formula  symmetry  method  frequency of the softest zone-centre optic mode with a machine-learning interatomic potential (negative when imaginary) [cm⁻¹]  ω_max(Γ) (MLIP, no LO-TO splitting) [cm⁻¹]  minimum phonon frequency over cell-doubling q-points with a machine-learned interatomic potential (negative values denote imaginary frequencies) [cm⁻¹]  MLIP minimum phonon frequency ω_min (negative if imaginary, otherwise 0) [cm⁻¹]  phonon ω_max (MLIP) [cm⁻¹]
NdPd3H4  P-421m  PET-OMat, harmonic, on a structure that the potential relaxed and DFT didn't  -76  1383  -79  -79  1383